RPBE//rev-vdW-DF2 gives the reaction AlH3(N(CH3)3)* → AlH2(N(CH3)3)* + H* on Ru(0001) precovered with 1.3 hfac per nm² (1.59 nm² cell, hfac: hexafluoroacetylacetonate) a TS energy vs. gas-phase reactant of -3.30 eV.

ωB97X-D3(BJ) gives the transition state for the gas-phase ligand-exchange reaction RhF6 + In(CH3)3 → Rh(CH3)F5 + In(CH3)2F (quartet path, step 2 of 2) a r(In–F) for the bond made in the reaction of 2.02 angstrom and a Mayer bond order (MBO) of the In–F bond created during the reaction of 0.58.

r2SCAN on r2SCAN+rVV10 geometries predicts that a slab model of the antipolar orthorhombic Pbca ZrO2 (001) surface (free-standing, 6 cation layers) (bare slab, Al-doped in the central layers, 2 Zr replaced and 1 O removed per 53 Å² cell, indexed to a 10.1 × 5.3 × 5.1 Å cell) (remark: not checked against measurements; the doped film is only metastable; includes a rearrangement of a face) has a solution energy relative to corundum and monoclinic ZrO2 of 1.218 eV per Al and a magnitude of the doping-induced change in the vacuum-level step of 0.35 eV.

LC-ωPBE-D3(BJ)/SMD//B3LYP-D4 predicts that aqueous Si–Si bond cleavage in Si(SiH3)3-SiH3 (a cluster model of silicon) by H2O with the assistance of NH3 (3 added explicit waters, c(etchant) = 1 mol/L, along the associative path) (remark: this method missed its lab check; in ωB97M-V/SMD it lies below a neighboring minimum, so is no barrier from that side) has a free energy of the third activated complex (H transfer) relative to the sum of the individual reactant free energies at 25 °C of 104.6 kJ/mol.

PBEsol on rescaled r2SCAN geometries predicts that interstitial O paired with Cu substituting for Mo in Mo in Im-3m (108-site cell, 2.66 Å separation, no common host neighbours, O with 5 Mo neighbours) (remark: not checked against measurements; the interaction reaches far, so further shells and periodic images may matter) has a binding energy (positive for attraction) of 0.501 eV.

r2SCAN gives a Ga atom (bonded to 4 O; 3.21 Å from the defect) at an O vacancy (charge +2; the missing O was bonded to 3 Ga; nearest metals Ga at 1.6 Å, Ga at 2.3 Å, Ga at 3.0 Å, Ga at 3.2 Å and Ga at 3.3 Å) in amorphous InGaZnO_x (In/Ga/Zn molar ratio 1/4/1) (remark: not checked against measurements; a learned potential made the glass; includes a lasting rearrangement of the glass; without the cell's charged background, about 0.2 eV higher per unit of positive charge; with the core hole its sign may differ) a Ga 1s binding energy shift without final-state effects, relative to the Ga average in the defect-free film of 0.32 eV and a Ga 1s BE shift (initial state only, same atom, defective minus pristine) of -0.08 eV.

ωB97M(2) with measured sublimation enthalpies and rev-vdW-DF2's formation energy of the solid gives the reaction MoH2Cp2(g) + 2/3 Si3H8(g) → MoSi2(s) + 2 CpH(g) + 8/3 H2(g) (remark: the same calculation in ωB97M-V missed its lab check) a reaction enthalpy ΔH at T = 298 K of -1.74 eV.

r2SCAN+rVV10//rev-vdW-DF2 predicts that HI on Si-terminated Mo3Si(110) with 6.7 I atoms per nm² preadsorbed (slab area 1.35 × 10⁻¹⁴ cm² per cell) (remark: the same calculation in rev-vdW-DF2 missed its lab check on clean surfaces; an adsorbed state may be short-lived; it binds differently on the clean surface) has a change in adsorbate binding energy from the clean surface (positive = weakened, negative = strengthened) of 0.26 eV.